Computed values

amorphous InGaZnO4 cooled from the melt at 3 K/ps, O atom (neighbours Ga at 1.94 Å (which has 5 O), Ga at 1.99 Å (5 O), In at 2.24 Å (5 O), In at 2.30 Å (6 O); 1.74 Å from the defect) at an O vacancy (charge +2; the missing O was bonded to 3 Ga; nearest metals Ga at 1.7 Å, Ga at 2.1 Å, Ga at 2.7 Å, Ga at 2.7 Å and In at 3.3 Å) by r2SCAN ΔSCF (remark: not checked against measurements; a learned potential made the glass; includes a lasting rearrangement of the glass; without the cell's charged background, about 0.2 eV higher per unit of positive charge) → ΔEB(O 1s) with respect to the pristine-film O average 0.01 eV